First-principles data

r2SCAN+rVV10 run on Na2TbPuTe4 [P2/m, No. 10] finished: effective mass of electrons = 9.10 m_e
DFT-r2SCAN run on Ba3Mo2O9 [R-3c, No. 167] finished: effective mass of electrons = 4.70 m_e
DFT-r2SCAN run on K3In2RhO6 [C2/m, No. 12] finished: effective mass of electrons = 0.44 m_e
r2SCAN+rVV10 run on RbCeScSe5 [Cmcm, No. 63] finished: effective mass of electrons = 24.00 m_e
r2SCAN+rVV10 run on Cs2TiI4F2 [C2/m, No. 12] finished: effective mass of electrons = 3.30 m_e
r2SCAN+rVV10 run on SbP5 [Cm] finished: effective mass of electrons = 0.40 m_e
DFT-r2SCAN run on RbTl2Al3F12 [R-3m, No. 166] finished: effective mass of electrons = 1.50 m_e
DFT-r2SCAN run on PaVO4F [C2/m, No. 12] finished: effective mass of electrons = 5.70 m_e
r2SCAN+U+rVV10 run on (NH4)2MnCl4·2H2O [I-42m] finished: effective mass of electrons = 0.42 m_e
DFT-r2SCAN run on Ag2CuF4 [C2/m, No. 12] finished: effective mass of electrons = 0.50 m_e
r2SCAN+rVV10 run on ZrSnS4 [C2/m, No. 12] finished: effective mass of electrons = 0.48 m_e
r2SCAN+rVV10 run on CsAgSrCl4 [P21/m, No. 11] finished: effective mass of electrons = 0.47 m_e
r2SCAN+rVV10 run on Rb3Sm2ErS6 [C2/m] finished: effective mass of electrons = 0.55 m_e
DFT-r2SCAN run on K2CdF4 [Pbam, No. 55] finished: effective mass of electrons = 0.61 m_e
r2SCAN+rVV10 run on CsMg4SbP2 [P4/mmm, No. 123] finished: effective mass of electrons = 0.36 m_e
r2SCAN+U run on CrBO3 [R-3c, No. 167] finished: effective mass of electrons = 2.20 m_e
r2SCAN+rVV10 run on La7CoBr12 [R-3, No. 148] finished: effective mass of electrons = 5.30 m_e
DFT-r2SCAN run on Rb2In2B2P4O16(OH)2 [P-1, No. 2] finished: effective mass of electrons = 0.62 m_e
r2SCAN+rVV10 run on NaSnICl2 [P21/m, No. 11] finished: effective mass of electrons = 1.10 m_e
DFT-r2SCAN run on RbK2Pb2F7 [C2/m, No. 12] finished: effective mass of electrons = 0.79 m_e
DFT-r2SCAN run on K2PtC2 [P-3m1, No. 164] finished: effective mass of electrons = 0.29 m_e
r2SCAN+rVV10 run on BaCu2P2Se6 [P-1, No. 2] finished: effective mass of electrons = 0.56 m_e
DFT-r2SCAN run on BaGa2As2O7 [R32, No. 155] finished: effective mass of electrons = 1.90 m_e
r2SCAN+U run on MnTi(PO4)2 [R3, No. 146] finished: effective mass of electrons = 44.00 m_e
DFT-r2SCAN run on LiAcAsH [P4/nmm] finished: effective mass of electrons = 0.35 m_e
DFT-r2SCAN run on AcRe2O8Br [C2/m, No. 12] finished: effective mass of electrons = 1.70 m_e
r2SCAN+rVV10 run on Hg11Ga4As4Br16 [C2/m, No. 12] finished: effective mass of electrons = 0.26 m_e
r2SCAN+rVV10 run on Cs2OsO5 [Fmm2, No. 42] finished: effective mass of electrons = 5.00 m_e
r2SCAN+U run on MnScPaO6 [P312, No. 149] finished: effective mass of electrons = 15.00 m_e
DFT-r2SCAN run on K2U3N6 [C2/m] finished: effective mass of electrons = 34.00 m_e
DFT-r2SCAN run on SrMnS2 [P21/c, No. 14] finished: effective mass of electrons = 1.00 m_e
r2SCAN+rVV10 run on Cs2CaCdBi2 [P-4m2, No. 115] finished: effective mass of electrons = 0.12 m_e